First-principles data

Task: estimate the optB88-vdW//rev-vdW-DF2 result for the reaction ScCl3* + SiH3* → ScCl2* + SiH3Cl* on Sc/Si-terminated ScSi(010) (axes c < a < b) (remark: the same calculation in rev-vdW-DF2 missed its lab check; no saddle was found on the path).
Answer: energy of the proposed path's top above the separately adsorbed reactants 2.47 eV